| compound | symmetry | case | method | remark | result | experiment |
|---|---|---|---|---|---|---|
| In5Al2As7 | I-4m2 | Zn substituting for In (site 1 of 3), 1 in 10 | DFT (LDA) | doubtful | net spin moment of the cell 0.000 μB; largest spin moment on one atom 0.000 μB | - |
| NiTiZrHf | I4/mmm, No. 139 | - | DFT (r2SCAN) | - | energy of formation -0.17 eV per atom | - |
| Ti<sub>2</sub>Zr<sub>2</sub>Hf<sub>3</sub>N<sub>7</sub>(100) surface | C2/m, No. 12 | thickness t = 9.8 Å | DFT (r2SCAN) | - | work function 2.70 eV | - |
| NbTi<sub>4</sub>HfN<sub>6</sub> | P4/mmm, No. 123 | substitutional zirconium on the titanium site (ZrTi) (site 2 of 2), 1-in-16 replacement | DFT-PBEsol | - | substitution energy 0.17 eV | - |
| Co<sub>3</sub>Ti<sub>7</sub> | P6<sub>3</sub>mc, No. 186 | neutral titanium on the cobalt site (TiCo), Ti-rich environment, 40 atoms per supercell | DFT (r2SCAN) | - | defect formation energy 0.99 eV | - |
| Ti<sub>2</sub>GeO<sub>6</sub> | P4<sub>2</sub>/mnm, No. 136 | - | rev-vdW-DF2 | - | calculated widest gap near the Fermi level 1.288 eV; calculated gap between filled and empty levels 1.288 eV | - |
| Ru<sub>3</sub>NbGe<sub>2</sub> | P4/mmm, No. 123 | - | HLE17 | - | density of states within about 0.4 eV of the Fermi level 0.630 states/eV per atom | - |
| Pd<sub>7</sub>Cr<sub>3</sub> | C2/m, No. 12 | - | PET-OMat-S (machine-learned potential) | not the ground state; without LO-TO splitting | top optical phonon 220 cm⁻¹ | - |
| 2H delafossite CuYO<sub>2</sub> | - | - | WC | - | calculated widest gap near the Fermi level 2.679 eV; calculated gap between filled and empty levels 2.679 eV | CuYO2 (phase not stated): optical gap = 3.5 eV |
| Zn<sub>3</sub>Mg<sub>2</sub>S<sub>4</sub>Se | Cm, No. 8 | neutral zinc vacancy (VZn) (next to 4 S), 30 atoms per supercell | DFT (r2SCAN) | doubtful: the moment doesn't fit the electron count, so bands are partly filled on this k-mesh | net spin moment of the cell 1.667 μB; largest spin moment on one atom 0.310 μB | - |
| Ge<sub>4</sub>Si(101) surface | I4<sub>1</sub>/amd, No. 141 | 11.8 Å slab, dangling bonds saturated with H | DFT (r2SCAN) | - | ionization potential 4.49 eV | - |
| Co6Cu | C2/m | - | MEAM (force field) | - | lowest optical phonon at the zone centre (negative if imaginary) 122.5 cm⁻¹ | - |